DFT results

Formula	System	Theory	Remark	Al 2p BE (vs. E_F, calibrated to one measured line) [eV]
Mo/a-Al2O3/Mo junction with (110)-oriented electrodes	Al atom (bonded to 5 O at 1.79 to 2.04 Å; 4.8 Å into the amorphous Al2O3 from the electrode's outer plane) in a stack	r²SCAN ΔSCF	atoms' shifts narrowly missed their lab check; one small model of the interface; the stack has a lower, rebuilt form; the oxide's binding energies are probably too high	75.24
TiN(001)/a-Al2O3/TiN(001) MIM structure with 5.2 added oxygen atoms per nm²	Al atom (bonded to 3 O at 1.75 to 1.86 Å and 1 N at 1.83 Å; bonded to the added N; 2.9 Å into the amorphous Al2O3 from the electrode's outer plane) at N on O's site (1.9 Å into the amorphous Al2O3 from the electrode's outer plane) in a stack	PBEsol ΔSCF on r²SCAN geometries	atoms' shifts narrowly missed their lab check; one small model of the interface; the stack has a lower, rebuilt form; the oxide's binding energies are probably too high	73.65
TaN(001)–amorphous Al2O3–TaN(001) junction	Al atom (bonded to 6 O at 1.85 to 2.18 Å; 3.8 Å into the amorphous Al2O3 from the electrode's outer plane) in a stack	r²SCAN ΔSCF	atoms' shifts narrowly missed their lab check; one small model of the interface; the stack has a lower, rebuilt form; the oxide's binding energies are probably too high	75.94